Calculated properties

Crystal  System  Theory  Remark  0 K dissociation energy [eV]
gas-phase dissociation Rh(acac)(CO)⁻ → Rh(acac)⁻ + CO  acac: acetylacetonato  ωB97M-V//ωB97X-D3(BJ)  not checked against measurements; a ground state's spin is unsure; spin-contaminated  2.91